B3AlN2As2 (Pm, monoclinic) / PET-MAD-S 1.6 (machine-learned potential) (remark: without LO-TO splitting) / highest zone-center phonon frequency 891 cm⁻¹
SrNiZnSi (R3m, rhombohedral) / SevenNet-l3i5 (machine-learned potential) (remark: without LO-TO splitting) / highest zone-center phonon frequency 309 cm⁻¹
WCo8 (I4/mmm) / MACE-MPA-0 (machine-learned potential) (remark: without LO-TO splitting) / highest zone-center phonon frequency 242 cm⁻¹
CdZn3Se2Te2 (Pmm2, orthorhombic) / PBEsol (remark: without LO-TO splitting) / highest zone-center phonon frequency 208 cm⁻¹
MnPt3Ni4 (P4/mmm, tetragonal) / PBEsol (remark: not the ground state; without LO-TO splitting) / highest zone-center phonon frequency 270 cm⁻¹
CdPb4S5 (I4/mmm, tetragonal) / MACE-MPA-0 (machine-learned potential) (remark: without LO-TO splitting) / highest zone-center phonon frequency 293 cm⁻¹
Mg2InSbO6 (R3, rhombohedral) / SevenNet-0+D3(BJ) (machine-learned potential) (remark: without LO-TO splitting) / highest zone-center phonon frequency 681 cm⁻¹
YAuO2 (P63/mmc), +0.5% biaxial strain in the (0001) plane / PBEsol (remark: without LO-TO splitting) / highest zone-center phonon frequency 683 cm⁻¹
Ba5BiPO2 (Cm) / SevenNet-0+D3(BJ) (machine-learned potential) (remark: without LO-TO splitting) / highest zone-center phonon frequency 272 cm⁻¹
BaSiN2 (I-42d, tetragonal) / PBEsol (remark: without LO-TO splitting) / highest zone-center phonon frequency 966 cm⁻¹
Ca3Mg6BiSb2As3 (P31m, trigonal) / PET-MAD-S 1.6 (machine-learned potential) (remark: without LO-TO splitting) / highest zone-center phonon frequency 286 cm⁻¹
CaSbO3 (C2/m, monoclinic) / MACE-MPA-0 (machine-learned potential) (remark: without LO-TO splitting) / highest zone-center phonon frequency 639 cm⁻¹
Mg4SSe2Te (I-42m, tetragonal) / PET-OMat-S (machine-learned potential) (remark: without LO-TO splitting) / highest zone-center phonon frequency 307 cm⁻¹
Hf3VN (Pm-3m, cubic) / PET-OMat-S (machine-learned potential) (remark: without LO-TO splitting) / highest zone-center phonon frequency 563 cm⁻¹
Ta7Ir (Pm-3, cubic) / SevenNet-0 (machine-learned potential) (remark: without LO-TO splitting) / highest zone-center phonon frequency 181 cm⁻¹
MnFe2Al3 (Cmmm, orthorhombic) / PET-OMat-S (machine-learned potential) (remark: without LO-TO splitting) / highest zone-center phonon frequency 390 cm⁻¹
Ni4Al5 (P-1) / PBEsol (remark: without LO-TO splitting) / highest zone-center phonon frequency 436 cm⁻¹
Bi2SbS4 (Imma, orthorhombic) / PBEsol (remark: without LO-TO splitting) / highest zone-center phonon frequency 270 cm⁻¹
SiP2O7 (P6_3/m, hexagonal), +2% isotropic strain within the (0001) plane / PBEsol (remark: without LO-TO splitting) / highest zone-center phonon frequency 1255 cm⁻¹ [observed: unstrained SiP2O7 (cubic, Pa-3): highest zone-centre phonon 1234 cm⁻¹ (polycrystal, Ag mode, Raman spectroscopy)]
Co2PtPd (Pmmm, orthorhombic) / PBEsol (remark: without LO-TO splitting) / highest zone-center phonon frequency 232 cm⁻¹
C2H6Zn (P2_1/c, monoclinic), at a pressure of 8 GPa / rVV10 (remark: without LO-TO splitting) / highest zone-center phonon frequency 3119 cm⁻¹
Sn5ZnSe5Te (Pmm2, orthorhombic) / SevenNet-l3i5 (machine-learned potential) (remark: without LO-TO splitting) / highest zone-center phonon frequency 178 cm⁻¹
TaNbPt (Fmmm, orthorhombic) / PBEsol (remark: without LO-TO splitting) / highest zone-center phonon frequency 275 cm⁻¹
Zr3TiSe (Pm-3m, cubic) / N12 (remark: without LO-TO splitting) / highest zone-center phonon frequency 422 cm⁻¹
MgCd2Se3 (P3m1), on the lattice of MgCd2S3 / PBEsol (remark: without LO-TO splitting) / highest zone-center phonon frequency 343 cm⁻¹
Ta4Cr2C3 (P3m1, trigonal) / PBEsol (remark: without LO-TO splitting) / highest zone-center phonon frequency 698 cm⁻¹
CaIrGaSn (Cmc2_1, orthorhombic) / SevenNet-0 (machine-learned potential) (remark: without LO-TO splitting) / highest zone-center phonon frequency 190 cm⁻¹
BaAl2ZrO6 (R-3) / SevenNet-l3i5+D3(BJ) (machine-learned potential) (remark: without LO-TO splitting) / highest zone-center phonon frequency 611 cm⁻¹
TiMnIrCu (P42/mmc) / PET-OMat-S (machine-learned potential) (remark: without LO-TO splitting) / highest zone-center phonon frequency 280 cm⁻¹
C56H62Sn2 (P-1) / PET-OMat-S+D3(BJ) (machine-learned potential) (remark: without LO-TO splitting) / highest zone-center phonon frequency 3158 cm⁻¹
Au2PdSn4 (R-3m, rhombohedral) / PET-OMAD-S (machine-learned potential) (remark: without LO-TO splitting) / highest zone-center phonon frequency 182 cm⁻¹
RbRuO3 (R-3m) / SevenNet-l3i5 (machine-learned potential) (remark: without LO-TO splitting) / highest zone-center phonon frequency 586 cm⁻¹